compound & symmetry & case & functional & result \\
\hline
tetragonal K7CuTa8O24 & P4mm & - & r2SCAN+U & density 7.09 g/cm³; energy above competing phases 30 meV/atom \\
rhombohedral Zr3Al2N2 & R-3m & - & DFT (r2SCAN) & density 5.43 g/cm³; cohesive energy 5.99 eV/atom; states at Fermi level 0.606 per eV per atom \\
orthorhombic RhPt6Ge & Amm2 & - & DFT (r2SCAN) & density 17.87 g/cm³; energy above competing phases 27 meV/atom; cohesive energy 5.59 eV/atom; states at Fermi level 0.89 per eV per atom \\
rhombohedral Ca4Mg3Zn8Os(CO3)16 & R-3 & ISPIN = 1 & DFT (r2SCAN) & density 3.96 g/cm³; cohesive energy 5.49 eV/atom \\
rhombohedral KBa3Ir6O19 & R3 & - & DFT (r2SCAN) & density 7.56 g/cm³; energy above competing phases 13 meV/atom; cohesive energy 5.01 eV/atom; states at Fermi level 0.21 per eV per atom \\
rhombohedral MnFe3Co4 & R-3m & - & DFT (r2SCAN) & density 8.15 g/cm³; energy above competing phases 292 meV/atom; cohesive energy 4.46 eV/atom; states at Fermi level 0.78 per eV per atom \\
triclinic Cu2BeSiTe3Se & P1 & - & DFT (r2SCAN) & density 5.50 g/cm³; energy above competing phases 66 meV/atom; cohesive energy 3.47 eV/atom \\
rhombohedral Cs3Lu2Cl9 & R-3c & - & DFT (r2SCAN) & density 3.96 g/cm³; energy above competing phases -12 meV/atom; cohesive energy 4.13 eV/atom \\